Calculated properties

We ran DD-PBE0 on HSE06 geometries on a substitutional zinc impurity at the tin site in rutile tin dioxide (space group P42/mnm) (charge +2, spin 2, about C2v symmetry, nucleus: Sn with 6 O at 2.06 to 2.10 Å, 4.24 Å from the atom with the most spin, mean of 4 alike) (remark: a lower, rearranged state exists; the isotropic part lacks core polarization) and found that its isotropic ¹¹⁹Sn hyperfine coupling constant A_iso is 5.80 MHz and its A_dip(¹¹⁹Sn) (A∥ = A_iso + 2A_dip) is -0.31 MHz.